elementary step *SiH₂I → *SiH₂ + *I on the Si/Ti-terminated (131) facet of TiSi₂ (C54 structure, a < b < c) / RPBE//rev-vdW-DF2 (remark: not checked against measurements) / energy change of the surface reaction, each species adsorbed on its own -0.81 eV
elementary step CH₃CH* → CH₃* + CH* on IrAl(110) with mixed Al/Ir termination / r2SCAN+rVV10//rev-vdW-DF2 (remark: not checked against measurements) / energy change of the surface reaction, each species adsorbed on its own 0.30 eV
the reaction SiHF* → SiF* + H* on Mo(110) / optB88-vdW//rev-vdW-DF2 (remark: not checked against measurements) / energy change of the surface reaction, each species adsorbed on its own -0.44 eV
surface reaction WOCl₄(ads) + Si(ads) → WOCl₃(ads) + SiCl(ads) on W(110) / r2SCAN+rVV10//rev-vdW-DF2 (remark: this method puts whole depositions too far uphill) / energy change of the surface reaction, each species adsorbed on its own -0.51 eV
amorphous Ta₂O₅ with 4.7 OH/nm², reaction O-H* + HfCpCl3 → O-HfCl3* + CpH (HfCpCl3 = trichloro(cyclopentadienyl)hafnium), 1.27 nm² cell / r2SCAN+rVV10 (remark: not checked against measurements; one patch of a glass that a learned potential made; other bonds change too; the slab has a lower form) / reaction energy from the separated reactants to the adsorbed products -1.19 eV / overall reaction energy, separated reactants to separated products -0.63 eV / energy required to desorb the gaseous product 0.56 eV
a-SiCN:H with 39 at.% H (modeled as Si₃₆N₂₂C₂₈H₅₄), reaction Si-C + H2 → Si-H + H-C of one molecule with one Si-C bond, at one 1.95 Å bond picked for a low transition state, with the attacked Si bonded to 2 N and 2 C, and the leaving C to 1 H and 3 Si at angles of 85°, 108° and 122° to the bond / PBE0-D3(BJ) on r2SCAN+rVV10 geometries (remark: the same calculation in r2SCAN+rVV10 missed its lab check on reaction energies; the glass is a bond-switching model) / energy of the product minus that of the free molecule plus the empty glass -0.58 eV
non-crystalline SiBCN with 8 atom % H (represented by Si₂₈B₂₄N₅₄C₈H₁₀), reaction B-C + H2O → B-OH + H-C of one molecule with one B-C bond, at one 1.64 Å bond picked for a low transition state and for a low product, with the attacked B bonded to 1 N and 2 C, and the leaving C to 2 B and 2 Si at angles of 91°, 117° and 121° to the bond / r2SCAN on r2SCAN+rVV10 geometries (remark: the same calculation in r2SCAN+rVV10 missed its lab check on reaction energies; the glass is a bond-switching model; this glass's gap and easiest reactions may be those of defects; the molecule splits at another bond first) / energy of the product minus that of the free molecule plus the empty glass -2.33 eV
Br-covered Co(0001) (4.8 Br atoms per nm² on the terrace), etch step *CoBr + *Br → CoBr2(g) (the Co is an adatom, and takes Br from the terrace), 0.84 nm² cell / rev-vdW-DF2//r2SCAN+rVV10 (remark: not checked against measurements; the product is barely a minimum) / ΔEr for forming the adsorbed products, before they desorb 0.05 eV
bridged organosilica glass (SiCOH) with 25% CH₂ and 75% O bridges (simulated as Si₃₂C₁₆O₄₈H₃₂), reaction Si-C + NH3 → Si-NH2 + H-C of one molecule with one Si-C bond, at one 1.87 Å bond picked as typical, with the attacked Si bonded to 2 O and 2 C, and the leaving C to 2 H and 2 Si at angles of 109°, 110° and 111° to the bond / PBE0-D3(BJ) on r2SCAN+rVV10 geometries (remark: the same calculation in r2SCAN+rVV10 missed its lab check on reaction energies; the glass is a bond-switching model) / energy of the product minus that of the free molecule plus the empty glass 0.14 eV
*AlHF → *AlH + *F on Al₃Ti(110) (Al-terminated) / r2SCAN+rVV10//rev-vdW-DF2 (remark: this method puts whole depositions too far uphill) / energy change of the surface reaction, each species adsorbed on its own 0.46 eV
clean In₂O₃(111) surface of the bixbyite phase, ligand transfer O* + SOCl2 → O-SOCl* + Cl*, which hands Cl to a top In atom (originally bonded to 5 O), 1.78 nm² cell / ωB97M-V//r2SCAN+rVV10 (remark: not checked against measurements; the ligand ends on another atom) / E(product) − E(separated reactants) -2.81 eV / minimum ΔE_rxn over the sites sampled (separated reactants → product) -3.11 eV
Ir(acac)2 + H → Ir(acac) + H(acac) (all species adsorbed on Ir(111)), Hacac: acetylacetone (enol), acac: acetylacetonate / rev-vdW-DF2 (remark: this method puts whole depositions too far uphill) / energy change of the surface reaction, each species adsorbed on its own -0.06 eV
surface reaction RhH(PF₃)_ads → RhH_ads + PF₃_ads over Rh(111) / optB88-vdW//rev-vdW-DF2 (remark: this method puts whole depositions too far uphill; a ligand is bound by another atom than usual) / energy change of the surface reaction, each species adsorbed on its own 0.07 eV
reaction MoCp2(NH)* → MoCp(NH)* + (Cp)* on Mo/N-terminated β-Mo2N(001) / r2SCAN+rVV10//rev-vdW-DF2 (remark: this method puts whole depositions too far uphill; the program warned about an electronic state) / energy change of the surface reaction, each species adsorbed on its own -0.97 eV
step Si₃H₈* + Br* → SiH₃SiH₂SiH₂* + HBr* on TaSi₂(101̄2) with Si termination / r2SCAN+rVV10//rev-vdW-DF2 (remark: not checked against measurements) / energy change of the surface reaction, each species adsorbed on its own 0.62 eV
dissociation of adsorbed SiF₃CH₃ into adsorbed CH₃ and adsorbed SiF₃ on the Ru/Si-terminated (110) surface of CsCl-type RuSi / RPBE//rev-vdW-DF2 (remark: not checked against measurements) / energy change of the surface reaction, each species adsorbed on its own 0.30 eV